amorphous Al2O3 with 7.2 OH per nm², surface Al atom (bonded to 5 O, and to N of the adsorbate; 1.9 Å below the adsorbate-free surface's top heavy atom) beside intact adsorbed imidazole, coverage 0.90 per nm² | r2SCAN+rVV10 (remark: one small patch, and a learned potential made the glass; the surface is metastable, as it has a lower form) | Al-O bond length (min) 1.83 Å | longest Al–O bond 2.16 Å | r(Al_surf–N_ads) 2.00 Å